Calculated properties

Within r2SCAN, tetragonal SnO$_{2}$ (P42/mnm) doped with 5.7×10²⁰ cm⁻³ Ti (2.08% of the Sn sites) (periodically repeated neutral dopants, lattice constants fixed at the undoped r2SCAN values, no SOC) (remark: not checked against measurements) is found to have a mean energy of the third-lowest Ti d level in the conduction band (above the valence band edge) of 5.33 eV, a bottom of the third-lowest Ti d level in the conduction band (above the valence band edge) of 4.84 eV, a top of the third-lowest Ti d level in the conduction band (above the valence band edge) of 5.60 eV, a filling of the third-lowest Ti d level in the conduction band of 0.0 % and a share on Ti of the third-lowest Ti d level in the conduction band of 33 %.
InGaZnO4 (R3m) with Ti on 6.25% of the In sites (7.7×10²⁰ cm⁻³) (crystal with Ga and Zn in separate layers, periodic array of neutral dopants, at the undoped r2SCAN lattice, no spin-orbit coupling) was studied in LAK on r2SCAN geometries (remark: not checked against measurements; dopant states pin the Fermi level, so the carrier count is an estimate), where its mean energy of the third-lowest Ti d level in the conduction band (above the valence band edge) equals 5.08 eV, its bottom of the third-lowest Ti d level in the conduction band (above the valence band edge) equals 4.99 eV, its top of the third-lowest Ti d level in the conduction band (above the valence band edge) equals 5.26 eV, its filling of the third-lowest Ti d level in the conduction band equals 0.0 % and its share on Ti of the third-lowest Ti d level in the conduction band equals 48 %.